{"compound": "PdGaO2", "space_group": "No. 166", "system": "(11-20) face, 8.8 Å slab", "method": "GGA-PBEsol", "electronic DOS in a window of about ±0.2 eV centered on the Fermi energy [states/eV per atom]": 0.283}
{"compound": "SrNiAl2", "space_group": "No. 166", "system": "(11-20) face, 10.4 Å slab", "method": "OFR2", "remark": "doubtful", "electronic DOS in a window of about ±0.2 eV centered on the Fermi energy [states/eV per atom]": 0.733}
{"compound": "MgCo3Al2", "system": "(110)-oriented slab, thickness of about 8 Å, with substitution of the outermost Al by In", "method": "GGA-PBEsol", "electronic DOS in a window of about ±0.2 eV centered on the Fermi energy [states/eV per atom]": 1.165, "spin polarization near the Fermi level [%]": -62.59, "highest spin moment of any atom [Bohr magnetons]": 0.796}
{"compound": "VPt3", "space_group": "P63/mmc", "system": "(0001) surface, 6.7 Å film", "method": "AM05", "electronic DOS in a window of about ±0.2 eV centered on the Fermi energy [states/eV per atom]": 0.805, "spin polarization near the Fermi level [%]": 28.35, "highest spin moment of any atom [Bohr magnetons]": 0.761}
{"compound": "FeCoPd4", "space_group": "No. 123", "system": "(110) face, 7.6 Å slab", "method": "GGA-PBEsol", "electronic DOS in a window of about ±0.2 eV centered on the Fermi energy [states/eV per atom]": 1.075, "spin polarization near the Fermi level [%]": -67.85, "highest spin moment of any atom [Bohr magnetons]": 3.193}
{"compound": "CaY2Te3", "system": "(010)-oriented slab, thickness of about 9 Å, with substitution of the outermost Ca by Pb", "method": "GGA-PBEsol", "electronic DOS in a window of about ±0.2 eV centered on the Fermi energy [states/eV per atom]": 0.701}
{"compound": "Ag3InGa3", "space_group": "P63/mmc", "system": "(0001) surface, 7.1 Å film", "method": "r²SCAN", "remark": "doubtful", "electronic DOS in a window of about ±0.2 eV centered on the Fermi energy [states/eV per atom]": 0.411}
{"compound": "Y2ZrP3", "space_group": "I4/mmm", "system": "(100) surface, 9.7 Å film", "method": "DFT-LDA", "electronic DOS in a window of about ±0.2 eV centered on the Fermi energy [states/eV per atom]": 0.271}